At the r²SCAN+rVV10 level, Cu2GeSe2S in Cc, #9 shows an incompressibility of 75 GPa.
According to r²SCAN+rVV10, double perovskite ScCa2SbO6 has an incompressibility of 167 GPa.
According to DFT-r2SCAN, Sn5GaMn6Sc in P-6m2, #187 has an incompressibility of 68 GPa.
According to DFT-r2SCAN, In2PtGd in Cmcm, #63 has an incompressibility of 98 GPa.
At the r²SCAN+D4 level, Ta2Te in P4/nmm shows an incompressibility of 66 GPa.
According to DFT-r2SCAN, PbTi4C3 in P63/mmc, #194 has an incompressibility of 175 GPa.
At the DFT-r2SCAN level, RbC4O3N2H4I in P21/c shows an incompressibility of 10 GPa.
At the DFT-r2SCAN level, RhMgSb in F-43m, #216 shows an incompressibility of 107 GPa.
At the r²SCAN+rVV10 level, manganese bismuth telluride (Bi2MnTe4) in R-3m, #166 shows an incompressibility of 33 GPa.
At the DFT-r2SCAN level, InTcZr2 in P4/mmm, #123 shows an incompressibility of 131 GPa.
At the DFT-r2SCAN level, wolframite-type gallium orthotantalate shows an incompressibility of 224 GPa.
According to DFT-r2SCAN, Pt3Ni2 in I4/mmm, #139 has an incompressibility of 240 GPa.
At the r²SCAN+rVV10 level, Sn2Ba3 in R-3, #148 shows an incompressibility of 21 GPa.
At the DFT-r2SCAN level, NdSbSe in Pnma shows an incompressibility of 70 GPa.
At the r²SCAN+rVV10 level, lithium aluminum diselenide (LiAlSe2) in Pna21, #33 shows an incompressibility of 42 GPa.
At the DFT-r2SCAN level, La2Au6Sn in P-3m1 shows an incompressibility of 96 GPa.
At the DFT-r2SCAN level, YCu4Ga in Cmmm shows an incompressibility of 121 GPa.
According to DFT-r2SCAN, V5InC2 in Immm has an incompressibility of 213 GPa.
At the r²SCAN+rVV10 level, Au7Zn in Fm-3m shows an incompressibility of 161 GPa.
At the DFT-r2SCAN level, Ag2Li3 in P4/mmm, #123 shows an incompressibility of 29 GPa.
At the DFT-r2SCAN level, Hf3Sc2N4 in C2/m, #12 shows an incompressibility of 210 GPa.
According to DFT-r2SCAN, ZnNi2Sb in Fm-3m, #225 has an incompressibility of 147 GPa.
At the r²SCAN+rVV10 level, Tl3Er5 in I4/mcm, #140 shows an incompressibility of 65 GPa.
At the DFT-r2SCAN level, Mn11Si8 in Pnma, #62 shows an incompressibility of 140 GPa.
At the r²SCAN+rVV10 level, A15 IrNb3 shows an incompressibility of 239 GPa.
According to DFT-r2SCAN, RuSn in P213 has an incompressibility of 169 GPa.
According to DFT-r2SCAN, GaCr5 in Cmmm, #65 has an incompressibility of 111 GPa.
According to DFT-r2SCAN, Hf2Rh5Sn in Pbam has an incompressibility of 214 GPa.
At the r²SCAN+rVV10 level, α-Ti2Se shows an incompressibility of 142 GPa.
According to r²SCAN+rVV10, HfNa2Se3 in C2/m, #12 has an incompressibility of 43 GPa.
At the DFT-r2SCAN level, NbTiHfC3 in Imm2, #44 shows an incompressibility of 273 GPa.
According to DFT-r2SCAN, TbNi2Al in P63/mmc has an incompressibility of 98 GPa.